compound & space group & case & method & volume [A^3/atom] \\
\hline
Ba$_2$NiLi$_3$Si$_2$ & P3m1 & - & r2SCAN & 22.5 \\
Hf3InN2 & P63/mmc & at 16 GPa & PET-OMAD-S (machine-learned potential) & 13.6 \\